[PBE0-D3(BJ)//ωB97X-D3(BJ)] vapor-phase ligand metathesis of VOCl₃ with BH₃ giving VH(O)Cl₂ and BH₂Cl (remark: not checked against measurements): ΔHTS (298 K, singlet, step 2 of 2, vs. separated reactants) = -34.2 kJ mol⁻¹
[r2SCAN-D4//ωB97X-D3(BJ)] gas-phase ligand exchange Ir(EtCp)(chd) + AlCl3 → Ir(chd)Cl + Al(EtCp)Cl2, chd: 1,3-cyclohexadiene (remark: not checked against measurements): ΔHTS (298 K, singlet, step 1 of 2, vs. separated reactants) = -6.9 kJ mol⁻¹
[ωB97M-V//ωB97X-D3(BJ)] vapor-phase ligand metathesis of WF₆ with AlH₃ giving WHF₅ and AlH₂F (remark: not checked against measurements): ΔHTS (298 K, singlet, step 2 of 2, vs. separated reactants) = -55.2 kJ mol⁻¹
[ωB97M-V//ωB97X-D3(BJ)] gas-phase reaction HN(CH3)2 + SiCl(OSiH3)3 → HCl + Si(OSiH3)3(N(CH3)2), second reactant: a molecular model of a chloride; surface modeled: silica (remark: not checked against measurements): ΔHTS (298 K, singlet, step 1 of 2, vs. separated reactants) = -1.6 kJ mol⁻¹
[PW6B95-D3(BJ)//ωB97X-D3(BJ) (ωB97X-V for some structures)] gas-phase reaction RuO4 + Si(NH2)(OSiH3)3 → RuO3(OSi(OSiH3)3)(NH2), second reactant: a molecular model of an amino group on oxide; surface modeled: silicon oxynitride (remark: not checked against measurements; one step's saddle wasn't found in DFT): ΔHTS (298 K, singlet, step 2 of 2, vs. separated reactants) = 67.8 kJ mol⁻¹
[r2SCAN-D4//ωB97X-D3(BJ)] vapor-phase ligand metathesis of Ta(CH₃)₃Cl₂ with AlH₃ giving TaH(CH₃)₂Cl₂ and AlH₂(CH₃) (remark: not checked against measurements; one step's saddle wasn't found in DFT): ΔHTS (298 K, singlet, step 2 of 2, vs. separated reactants) = -51.6 kJ mol⁻¹
[ωB97M-V//ωB97X-D3(BJ)] gas-phase ligand exchange CoCp(CO)2 + AlH3 → CoH(CO)2 + AlH2Cp (remark: not checked against measurements; one step's saddle wasn't found in DFT): ΔHTS (298 K, singlet, step 2 of 2, vs. separated reactants) = 5.0 kJ mol⁻¹
[r2SCAN-D4//ωB97X-D3(BJ)] gas-phase oxidative addition of N₂H₄ to MoCl₄ to form Mo(NH₂)₂Cl₄ (remark: the same calculation in ωB97M-V missed its lab check on activation energies; DFT didn't confirm the whole path; spin-contaminated): ΔHTS (298 K, singlet, step 1 of 2, vs. separated reactants) = -29.6 kJ mol⁻¹